Computed values

| Formula | Space group | System | Theory | Remark | Result |
|---|---|---|---|---|---|
| L12 ZrRh3 | Pm-3m | - | r2SCAN + Boltzmann transport | this method missed its lab check | electron mean free path at 295 K, ρλ/ρ_ph 6.26 nm; electronic mean free path at 295 K, weighted by contribution to the current 7.41 nm |
| B2 nickel monoaluminide | Pm-3m, no. 221 | - | PBEsol + Boltzmann transport | the same calculation in r2SCAN missed its lab check | electron mean free path at 295 K, ρλ/ρ_ph 13.6 nm; electronic mean free path at 295 K, weighted by contribution to the current 19.2 nm |
| NiAs-type platinum monobismuthide | - | - | RPBE + Boltzmann transport | the same calculation in r2SCAN missed its lab check | phonon-limited electron mean free path at 295 K along the a axis, calculated as ρλ divided by the phonon-limited resistivity 8.25 nm; c-axis electron mean free path at 295 K, ρλ/ρ_ph 7.84 nm; a-axis electron mean free path at 295 K (current-weighted average) 8.56 nm; current-weighted electron MFP along c at 295 K 8.74 nm |
| C49 hafnium disilicide | Cmcm, no. 63 | - | r2SCAN + SOC + Boltzmann transport | the same calculation in r2SCAN missed its lab check | phonon-limited electron mean free path at 295 K along the a axis, calculated as ρλ divided by the phonon-limited resistivity 13.2 nm; b-axis electron mean free path at 295 K, ρλ/ρ_ph 10.4 nm; c-axis electron mean free path at 295 K, ρλ/ρ_ph 13.2 nm; a-axis electron mean free path at 295 K (current-weighted average) 14.9 nm; current-weighted electron mean free path along the b axis at 295 K 11.3 nm; current-weighted electron MFP along c at 295 K 14.6 nm |
| CrB-type yttrium monosilicide | - | - | r2SCAN + SOC + Boltzmann transport | the same calculation in r2SCAN missed its lab check | phonon-limited electron mean free path at 295 K along the a axis, calculated as ρλ divided by the phonon-limited resistivity 8.23 nm; b-axis electron mean free path at 295 K, ρλ/ρ_ph 9.00 nm; c-axis electron mean free path at 295 K, ρλ/ρ_ph 6.98 nm; a-axis electron mean free path at 295 K (current-weighted average) 8.25 nm; current-weighted electron mean free path along the b axis at 295 K 9.28 nm; current-weighted electron MFP along c at 295 K 7.75 nm |
| L12 Rh₃Ta | - | - | r2SCAN + Boltzmann transport | this method missed its lab check | electron mean free path at 295 K, ρλ/ρ_ph 12.1 nm; electronic mean free path at 295 K, weighted by contribution to the current 14.2 nm |
| MoPt₂ | Immm, no. 71 | - | PBEsol + Boltzmann transport | the same calculation in r2SCAN missed its lab check; the lattice has imaginary phonons at 295 K in one or more functionals | phonon-limited electron mean free path at 295 K along the a axis, calculated as ρλ divided by the phonon-limited resistivity 5.73 nm; b-axis electron mean free path at 295 K, ρλ/ρ_ph 6.40 nm; c-axis electron mean free path at 295 K, ρλ/ρ_ph 6.06 nm; a-axis electron mean free path at 295 K (current-weighted average) 8.23 nm; current-weighted electron mean free path along the b axis at 295 K 6.92 nm; current-weighted electron MFP along c at 295 K 6.78 nm |
| body-centered cubic tantalum | - | - | r2SCAN + Boltzmann transport | the mean free path is too short for Boltzmann transport to be reliable | electron mean free path at 295 K, ρλ/ρ_ph 3.11 nm; electronic mean free path at 295 K, weighted by contribution to the current 3.47 nm |
| Zr₂Si (dizirconium silicide) | I4/mcm, no. 140 | - | RPBE + Boltzmann transport | the same calculation in r2SCAN missed its lab check | phonon-limited electron mean free path at 295 K along the a axis, calculated as ρλ divided by the phonon-limited resistivity 8.17 nm; c-axis electron mean free path at 295 K, ρλ/ρ_ph 8.89 nm; a-axis electron mean free path at 295 K (current-weighted average) 8.67 nm; current-weighted electron MFP along c at 295 K 9.78 nm |
| LaOs₂Si₂ | I4/mmm, no. 139 | - | r2SCAN + SOC + Boltzmann transport | the same calculation in r2SCAN missed its lab check | phonon-limited electron mean free path at 295 K along the a axis, calculated as ρλ divided by the phonon-limited resistivity 7.44 nm; c-axis electron mean free path at 295 K, ρλ/ρ_ph 8.00 nm; a-axis electron mean free path at 295 K (current-weighted average) 7.95 nm; current-weighted electron MFP along c at 295 K 8.39 nm |
| CrB-type tantalum monoboride | - | - | r2SCAN + Boltzmann transport | this method missed its lab check | phonon-limited electron mean free path at 295 K along the a axis, calculated as ρλ divided by the phonon-limited resistivity 16.6 nm; b-axis electron mean free path at 295 K, ρλ/ρ_ph 16.1 nm; c-axis electron mean free path at 295 K, ρλ/ρ_ph 16.7 nm; a-axis electron mean free path at 295 K (current-weighted average) 18.2 nm; current-weighted electron mean free path along the b axis at 295 K 17.6 nm; current-weighted electron MFP along c at 295 K 18.1 nm |
| AlNTi₂ | P6₃/mmc, no. 194 | - | r2SCAN + Boltzmann transport | this method missed its lab check | phonon-limited electron mean free path at 295 K along the a axis, calculated as ρλ divided by the phonon-limited resistivity 8.59 nm; c-axis electron mean free path at 295 K, ρλ/ρ_ph 6.03 nm; a-axis electron mean free path at 295 K (current-weighted average) 9.27 nm; current-weighted electron MFP along c at 295 K 6.75 nm |
| L12 PdCu3 | Pm-3m | - | PBEsol + Boltzmann transport | the same calculation in r2SCAN missed its lab check | electron mean free path at 295 K, ρλ/ρ_ph 30.6 nm; electronic mean free path at 295 K, weighted by contribution to the current 33.3 nm |
| Ni5Ga3 | Cmmm | with the a axis shorter than b | r2SCAN + Boltzmann transport | this method missed its lab check | phonon-limited electron mean free path at 295 K along the a axis, calculated as ρλ divided by the phonon-limited resistivity 9.72 nm; b-axis electron mean free path at 295 K, ρλ/ρ_ph 9.98 nm; c-axis electron mean free path at 295 K, ρλ/ρ_ph 9.69 nm; a-axis electron mean free path at 295 K (current-weighted average) 11.0 nm; current-weighted electron mean free path along the b axis at 295 K 11.2 nm; current-weighted electron MFP along c at 295 K 10.6 nm |
| A15 Mo3Si | Pm-3n | - | PBEsol + Boltzmann transport | the same calculation in r2SCAN missed its lab check | electron mean free path at 295 K, ρλ/ρ_ph 7.67 nm; electronic mean free path at 295 K, weighted by contribution to the current 7.97 nm |
| beta-AgLi | Pm-3m, no. 221 | - | RPBE + Boltzmann transport | the same calculation in r2SCAN missed its lab check | electron mean free path at 295 K, ρλ/ρ_ph 14.5 nm; electronic mean free path at 295 K, weighted by contribution to the current 15.4 nm |
| Be₂Nb₃ | P4/mbm, no. 127 | - | PBEsol + Boltzmann transport | the same calculation in r2SCAN missed its lab check; the mean free path is too short for Boltzmann transport to be reliable | phonon-limited electron mean free path at 295 K along the a axis, calculated as ρλ divided by the phonon-limited resistivity 2.20 nm; c-axis electron mean free path at 295 K, ρλ/ρ_ph 2.61 nm; a-axis electron mean free path at 295 K (current-weighted average) 2.54 nm; current-weighted electron MFP along c at 295 K 2.93 nm |
| hcp Ca | P63/mmc | - | r2SCAN + Boltzmann transport | - | phonon-limited electron mean free path at 295 K along the a axis, calculated as ρλ divided by the phonon-limited resistivity 20.4 nm; c-axis electron mean free path at 295 K, ρλ/ρ_ph 20.3 nm; a-axis electron mean free path at 295 K (current-weighted average) 26.3 nm; current-weighted electron MFP along c at 295 K 24.4 nm |
| η2-AlCu | - | - | r2SCAN + Boltzmann transport | this method missed its lab check | λ_xx at 295 K from ρλ divided by the phonon-limited resistivity, along a 25.7 nm; λ_yy (ρλ/ρ_ph) at 295 K, along b 27.6 nm; zz electron mean free path at 295 K, as ρλ over the phonon-limited resistivity 24.9 nm; current-weighted electron mean free path at 295 K, xx, along a 27.6 nm; current-weighted electron mean free path at 295 K, yy, along b 28.4 nm; current-weighted mean free path λ_zz at 295 K 26.7 nm |
| L12 Ag₃Mg | Pm-3m, no. 221 | - | r2SCAN + SOC + Boltzmann transport | the same calculation in r2SCAN missed its lab check | electron mean free path at 295 K, ρλ/ρ_ph 28.1 nm; electronic mean free path at 295 K, weighted by contribution to the current 29.0 nm |
| B2 RuGa | Pm-3m | - | RPBE + Boltzmann transport | the same calculation in r2SCAN missed its lab check | electron mean free path at 295 K, ρλ/ρ_ph 4.48 nm; electronic mean free path at 295 K, weighted by contribution to the current 4.99 nm |
| Ga₂LiRu | Fm-3m, no. 225 | - | r2SCAN + SOC + Boltzmann transport | the same calculation in r2SCAN missed its lab check | electron mean free path at 295 K, ρλ/ρ_ph 3.72 nm; electronic mean free path at 295 K, weighted by contribution to the current 4.11 nm |
| MoPt | Pmma, no. 51 | - | r2SCAN + SOC + Boltzmann transport | the same calculation in r2SCAN missed its lab check | phonon-limited electron mean free path at 295 K along the a axis, calculated as ρλ divided by the phonon-limited resistivity 4.94 nm; b-axis electron mean free path at 295 K, ρλ/ρ_ph 4.99 nm; c-axis electron mean free path at 295 K, ρλ/ρ_ph 5.04 nm; a-axis electron mean free path at 295 K (current-weighted average) 5.43 nm; current-weighted electron mean free path along the b axis at 295 K 6.24 nm; current-weighted electron MFP along c at 295 K 6.10 nm |
| AlCTi₂ MAX phase | P6₃/mmc, no. 194 | - | RPBE + Boltzmann transport | the same calculation in r2SCAN missed its lab check | phonon-limited electron mean free path at 295 K along the a axis, calculated as ρλ divided by the phonon-limited resistivity 14.1 nm; c-axis electron mean free path at 295 K, ρλ/ρ_ph 15.2 nm; a-axis electron mean free path at 295 K (current-weighted average) 14.7 nm; current-weighted electron MFP along c at 295 K 15.6 nm |